{"compound": "zero-bias junction of FE Hf0.5Zr0.5O2(001) (Pca2_1) with N-terminated HfN(111) on both sides", "system": "8 cation layers, ordered alloy, rock-salt HfN strained to match the film, abrupt interfaces, single domain, polarization referenced to cubic fluorite", "method": "PBEsol on r2SCAN+rVV10 geometries", "remark": "the same calculation in HSE06 missed its lab check; the electrode is strained by up to 5.3%; an electrode reconstructed; sensitive to spin", "electron barrier (interface that the polarization points away from) [eV]": 1.12, "electron barrier (interface that the polarization points toward) [eV]": 0.48, "hole barrier (interface that the polarization points away from) [eV]": 2.89, "hole barrier (interface that the polarization points toward) [eV]": 3.53}
{"compound": "gaseous Co(NO)(PMe3)", "system": "name: nitrosyl(trimethylphosphine)cobalt", "method": "ωB97M-V//ωB97X-D3(BJ)", "remark": "not checked against measurements; spin-contaminated; a structure keeps a stray imaginary mode", "adiabatic electron affinity [eV]": 0.27}
{"compound": "gaseous (SiCl3)2O", "system": "name: hexachlorodisiloxane", "method": "binary-encounter-Bethe (BEB) theory on G0W0 levels//ωB97X-D3(BJ)", "remark": "not checked against measurements", "electron-impact ionization rate coefficient (Maxwellian electrons, kT = 2 eV) [m³/s]": 3e-16, "electron-impact ionization rate coefficient (Maxwellian electrons, kT = 3 eV) [m³/s]": 3.4e-15, "electron-impact ionization rate coefficient (Maxwellian electrons, kT = 5 eV) [m³/s]": 2.8e-14, "electron-impact ionization rate coefficient (Maxwellian electrons, kT = 10 eV) [m³/s]": 1.7e-13}
{"compound": "process e⁻ + Cr(C6H6)(CO)3 → Cr(CO)3⁻ + C6H6 (DEA, gas phase)", "method": "PBE0-D3(BJ)//ωB97X-D3(BJ)", "remark": "not checked against measurements; the double hybrid and the other functionals disagree; a ground state's spin is unsure", "thermochemical threshold energy at 0 K [eV]": 1.28}
{"compound": "gaseous GeHF2Cl", "system": "name: chlorodifluorogermane", "method": "binary-encounter-Bethe (BEB) theory on G0W0 levels//ωB97X-D3(BJ)", "remark": "not checked against measurements", "electron-impact ionization rate coefficient (Maxwellian electrons, kT = 2 eV) [m³/s]": 5.7e-17, "electron-impact ionization rate coefficient (Maxwellian electrons, kT = 3 eV) [m³/s]": 7.4e-16, "electron-impact ionization rate coefficient (Maxwellian electrons, kT = 5 eV) [m³/s]": 6.8e-15, "electron-impact ionization rate coefficient (Maxwellian electrons, kT = 10 eV) [m³/s]": 4.5e-14}
{"compound": "interstitial hydrogen in amorphous gallium zinc oxide (Ga:Zn = 5:1)", "system": "174-atom model no. 2", "method": "HSE06 (relaxed in HSE06) + transition-state theory with r2SCAN prefactors", "remark": "a learned potential made the glass; the activation energy is too high, to judge by measurements", "log10 of the defect's diffusivity in cm²/s (at 100 °C, Fermi level at the conduction band minimum, with trapping at charge -1)": -14.8, "log10 of the defect's diffusivity in cm²/s (at 200 °C, Fermi level at the conduction band minimum, with trapping at charge -1)": -12.0, "log10 of the defect's diffusivity in cm²/s (at 300 °C, Fermi level at the conduction band minimum, with trapping at charge -1)": -10.3, "log10 of the defect's diffusivity in cm²/s (at 400 °C, Fermi level at the conduction band minimum, with trapping at charge -1)": -9.2}
{"compound": "4H-carborundum", "system": "B_{C}-Mg_{Si} complex, on the quasi-cubic site of C and the quasi-cubic site of Si, net spin 1 μB at charge +2 and 2 μB at charge +1", "method": "hybrid DFT (HSE06)", "remark": "it has rearranged away from the named sites; one charge is never the lowest (negative U); the same atoms are lower as another defect; such values missed their lab check", "relaxation energy (charge +2, from the geometry of charge +1) [eV]": 0.44, "Huang Rhys factor (charge +2, from the geometry of charge +1)": 10, "effective phonon energy (charge +2, along the +2/+1 configuration coordinate) [meV]": 38, "relaxation energy (charge +1, from the geometry of charge +2) [eV]": 0.47, "Huang Rhys factor (charge +1, from the geometry of charge +2)": 11, "effective phonon energy (charge +1, along the +2/+1 configuration coordinate) [meV]": 39}
{"compound": "clean monoclinic ZrO2(-111)", "system": "reaction SiH2Cl2 → SiH2Cl* + Cl* (dissociative adsorption), computational cell spanning 1.33 nm^2", "method": "r2SCAN+rVV10", "highest occupied level of the slab (before the step, relative to vacuum) [eV]": -6.88, "lowest unoccupied level of the slab (before the step, relative to vacuum) [eV]": -2.72, "change in the cell's outward dipole (with the products adsorbed, from the surface before the step) [e Å]": -0.26}